| Compound | Case | Method | Remark | r(O-O) [angstrom] | Interatomic distance between bonded O and C atoms [angstrom] | Shortest d(H···A) of the accepted O–H···A hydrogen bonds [angstrom] | Height z (z = 0 at the top heavy atom of the adsorbate-free surface) [angstrom] |
|---|---|---|---|---|---|---|---|
| α-cristobalite SiO₂(101) surface with 4.9 single silanol groups per nm² | O atom (in C9H24HfN3O3; bonded to O and C; accepting 2 H bonds from O) of the adsorbed product of the step O-Hf(NEtMe)3* + O3 → O-Hf(NEtMe)2(NMeCHMe-OOOH)* (earlier: Hf(NEtMe)4 binds at O-H and loses NEtMe as HNEtMe), coverage 0.61 per nm² | r2SCAN+rVV10 | the product may have lower forms | 1.50 | 1.52 | 1.74 | 1.3 |